Computed values

When TiNbGaN in P-6m2, No. 187 is calculated with r2SCAN meta-GGA, the plasma frequency is 4.25 eV, the rms Fermi velocity is 3.95 ×10⁵ m/s, the resistivity times mean free path is 11.7 ×10⁻¹⁶ Ω m², the lowest plasma frequency is 2.59 eV, the highest plasma frequency is 4.87 eV and the resistivity times mean free path along best axis is 9.12 ×10⁻¹⁶ Ω m².

When Y4SiAsTe2 in P2/m, No. 10 is calculated with r²SCAN+rVV10, the band centre from the Fermi level (filled shells, As 4p) is -3.13 eV, the electrons per atom (filled shells, Te 5s) is 1.6, the band centre from the Fermi level (filled shells, Te 5s) is -12.31 eV, the electrons per atom (filled shells, Te 5p) is 4.6 and the band centre from the Fermi level (filled shells, Te 5p) is -3.94 eV.

When ScHfZrAl in Pmmm is calculated with r2SCAN meta-GGA, the width of hyperbolic range is 0.00 eV and the mean interband ε2 from 800 to 2500 nm is 43.

We ran r2SCAN meta-GGA on Li3PrSb2 in P-3m1 and found that its elastic constant (C11) is 97.8 GPa, its elastic constant (C12) is 17.2 GPa, its elastic constant (C13) is 19.6 GPa, its elastic constant (C33) is 92.0 GPa, its elastic constant (C44) is 35.2 GPa and its elastic constant (C14) is -17.1 GPa.